At the r2SCAN+rVV10 level, Tl$_{2}$InPaCl$_{8}$ (#10) shows a m*$_{DOS}$ (electrons) of 23 m₀, an effective conduction band density of states (300 K) of 2.7e+21 cm⁻³, a spacing of the two lowest CBs of 0.19 eV, a hole effective mass of 2.0 m₀, an in-plane hole mass of 3.4 m₀ and a hole density-of-states effective mass of 2.5 m₀.
According to DFT-r2SCAN, Rb$_{2}$CaF$_{4}$ (#139) has a m*$_{DOS}$ (electrons) of 0.54 m₀, an effective conduction band density of states (300 K) of 9.9e+18 cm⁻³, a spacing of the two lowest CBs of 2.19 eV, a hole effective mass of 16 m₀, a hole density-of-states effective mass of 25 m₀ and a hole effective density of states (Nv) at room temperature of 3.1e+21 cm⁻³.
According to DFT-r2SCAN, TlPO4·H2O (P-1) has a m*$_{DOS}$ (electrons) of 0.54 m₀, an effective conduction band density of states (300 K) of 1e+19 cm⁻³, a spacing of the two lowest CBs of 1.10 eV, a hole effective mass of 4.6 m₀, a hole density-of-states effective mass of 7.4 m₀ and a hole effective density of states (Nv) at room temperature of 5.1e+20 cm⁻³.
According to r2SCAN+rVV10, C4H4O4N2 (P21/c) has a m*$_{DOS}$ (electrons) of 2.7 m₀, an effective conduction band density of states (300 K) of 1.1e+20 cm⁻³, a spacing of the two lowest CBs of 0.00 eV, a hole effective mass of 6.0 m₀, a hole density-of-states effective mass of 8.9 m₀ and a hole effective density of states (Nv) at room temperature of 6.6e+20 cm⁻³.
At the DFT-r2SCAN level, BaV2O6 (C2/m) shows a m*$_{DOS}$ (electrons) of 21 m₀, an effective conduction band density of states (300 K) of 2.5e+21 cm⁻³, a spacing of the two lowest CBs of 0.00 eV, a hole effective mass of 9.6 m₀, a hole density-of-states effective mass of 20 m₀ and a hole effective density of states (Nv) at room temperature of 2.2e+21 cm⁻³.
According to r2SCAN+rVV10, TlSrSeI (#160) has a m*$_{DOS}$ (electrons) of 4.2 m₀, an effective conduction band density of states (300 K) of 2.1e+20 cm⁻³, a spacing of the two lowest CBs of 0.59 eV, a hole effective mass of 0.70 m₀, a hole density-of-states effective mass of 0.74 m₀ and a hole effective density of states (Nv) at room temperature of 1.6e+19 cm⁻³.
According to r2SCAN+rVV10, K$_{2}$CdI$_{2}$Br$_{2}$ (#40) has a m*$_{DOS}$ (electrons) of 0.46 m₀, an effective conduction band density of states (300 K) of 7.7e+18 cm⁻³, a spacing of the two lowest CBs of 0.78 eV, a hole effective mass of 5.7 m₀, a hole density-of-states effective mass of 9.4 m₀ and a hole effective density of states (Nv) at room temperature of 7.2e+20 cm⁻³.
At the r2SCAN+rVV10 level, C$_{14}$H$_{12}$BrClN$_{2}$O$_{4}$ (#4) shows a m*$_{DOS}$ (electrons) of 12 m₀, an effective conduction band density of states (300 K) of 1.1e+21 cm⁻³, a spacing of the two lowest CBs of 0.00 eV, a hole effective mass of 7.4 m₀, a hole density-of-states effective mass of 11 m₀ and a hole effective density of states (Nv) at room temperature of 9.2e+20 cm⁻³.